Simulation summary

| formula | space group | case | method | remark | surface formation energy [J/m^2] |
|---|---|---|---|---|---|
| In₂CS | P3m1, No. 156 | (11-20) face, 3.8 Å thick layer | rSCAN | doubtful: it includes the strain energy of another functional's geometry | 0.72 |
| ordered HgSe₀.₅Te₀.₅ | Pmc2₁, No. 26 | (110) face, 7.8 Å thick layer | PBE+D3(BJ) | - | 0.23 |
| NbVN₂ | P-6m2, No. 187 | (11-20) face, 8.6 Å thick layer | PW91 | doubtful: it includes the strain energy of another functional's geometry | 2.79 |
| chalcopyrite CdSiAs₂ | - | (110) face, 8.5 Å thick layer | DFT-LDA | - | 0.72 |
| ordered Ga₀.₄Al₀.₆As | Cm, No. 8 | (11-20) face, 6.0 Å thick layer | DFT-LDA | doubtful: it includes the strain energy of another functional's geometry | 0.94 |
| ordered In₀.₅Al₀.₅N | Pna2₁, No. 33 | (100) face, 11.5 Å thick layer | PBE+D3(BJ) | doubtful: it includes the strain energy of another functional's geometry | 2.04 |
| B20 CoSi | - | (001) face, 4.4 Å thick layer | DFT-LDA | doubtful: it includes the strain energy of another functional's geometry | 2.32 |
| LaPdGa₃ | I-4m2, No. 119 | (100) face, 6.3 Å thick layer | DFT-LDA | - | 1.32 |